First-principles data

GaHf2C (11-20) in R-3m, d_slab = 4.9 Å / PBEsol / surface energy σ: 2.6 J/m2
Pt2PdAl in P4/mbm, Ga substituting for Al, 1 in 8 / SevenNet-0 (machine-learned potential) (remark: doubtful: it relaxed to a cell whose proportions differ from the given one's by over 8%) / substitution energy E_sub: 0.9 eV
Sn2MoO6 in P42/mnm / HSE06 / computed energy gap: 1.6 eV
TaNbSn4 in I4/mcm / HSE06 / DOS near EF (about ±0.4 eV): 0.439 states/eV per atom
PdRb2SSe in Cm / PBEsol / volume: 27 Å³/atom
Ag2LaMg (10-10) in P63/mmc, d_slab = 8.3 Å / TM (remark: doubtful: it includes the strain energy of another functional's geometry) / surface energy σ: 1.3 J/m2
Ag4Au3 (010) in Immm, d_slab = 10.2 Å / HSE06 / work function φ: 4.4 eV
NaNiO2 in Pmmn, (100) surface, 4.2 Å film / PET-OMat-S (machine-learned potential) / surface energy σ: 1.5 J/m2
Tl4C2Se5S in P1 / mBEEF (remark: doubtful: it includes the strain energy of another functional's geometry) / formation energy referenced to the C2/c phases of Tl2CS3 and Tl2CSe3: -2.193 meV atom⁻¹
CdSr2O3 in Immm, neutral O_i center, 30-site supercell / r2SCAN / maximum host-atom displacement: 0.708 Å
In3CuAg4 in P3m1, neutral V_In center (site 2 of 3), 32 atoms per supercell, pure elements as reference / r2SCAN+D3(BJ)-ATM (remark: doubtful: it includes the strain energy of another functional's geometry) / defect formation enthalpy ΔHf: 0.5 eV
Pt3Se4Te2 in Cm, atomically thin sheet, 2 monolayers / HISS+SOC (remark: doubtful: this k-mesh is coarse for a metal) / ionization potential: 4.6 eV
CuPd2Zr in Pmmn / MACE-MPA-0 (machine-learned potential) / softest optical mode frequency at q = 0 (negative if unstable): 90.94 cm⁻¹
AgAu4Mn (101) in P4/mmm, d_slab = 12.5 Å / vdW-DF-C09 (remark: not the ground state; doubtful: it includes the strain energy of another functional's geometry) / surface energy σ: 1.9 J/m2
Ta3S4 in P63/m, Cl_S center (6-fold site), sublattice concentration 1/16 / WC / DOS near EF (about ±0.4 eV): 0.371 states/eV per atom
ε1-Cu3Ge in Pmmn, (100) surface, 10.4 Å film / PBEsol / DOS near EF (about ±0.2 eV): 0.350 states/eV per atom
Ga2SbS4 (100) in I4/m, d_slab = 7.2 Å / rev-vdW-DF2 / work function φ: 5.6 eV
ordered AlP0.125As0.875 in R3, neutral V_Al center (site 2 of 4), 64 atoms per supercell, pure elements as reference / LDA (remark: doubtful: it includes the strain energy of another functional's geometry) / defect formation enthalpy ΔHf: 3.1 eV
Ti3Ba2Se8 in C2/m / PBEsol (remark: without LO-TO splitting) / highest-frequency Γ mode without LO–TO splitting: 284 cm⁻¹
τ-MnAl in P4/mmm, Au substituting for Mn, 1 in 16 / mBEEF (remark: doubtful: it includes the strain energy of another functional's geometry) / substitution energy E_sub: -0.3 eV
Ga2AuZr in P4/mmm, neutral V_Ga center, 32-site supercell / MS0 / DOS near EF (about ±0.4 eV): 0.424 states/eV per atom
Cu2Ni5La5 in C2/m / r2SCAN+SOC / DOS near EF (about ±0.4 eV): 0.668 states/eV per atom
Zn3S2Te (11-20) in P3m1, d_slab = 7.9 Å / r2SCAN+rVV10+SOC / ionization potential: 5.7 eV
tin sesquiselenide in Pnma / r2SCAN / unit-cell parameter a: 9.569 Å / b-axis lattice constant: 3.943 Å / c: 14.93 Å / density: 5.591 g/cm^3 / average nearest-neighbor distance: 2.705 Å / shortest nearest-neighbor distance: 2.663 Å